DFT results

ordered Al0.625In0.375 in Amm2, no. 38 / DFT-HSE06 (remark: doubtful: it includes the strain energy of another functional's geometry) / ΔE_mix vs. P63/mmc Al and P63/mmc In: 155.5 meV atom⁻¹
intermetallic Ta4Mn in I4/m, no. 87, (101) slab, 8.6 Å thin film / PET-OMat-S (machine-learned potential) / surface formation energy: 2.72 J m-2
Sc4Ir3 in R-3m, (0001) surface, 14.6 Å film / DFT-HSE06 / work function Φ: 2.90 eV
B4CO4, (110)-oriented film, thickness ≈ 12 Å, indices referred to the ordered cell, S substituted for the outermost O / DFT-PBEsol / mean nearest-neighbour distance: 1.514 Å / separation of the outermost nuclei along the surface normal: 12.35 Å / first-neighbor distance from a substitutional site to the film's host atoms: 1.803 Å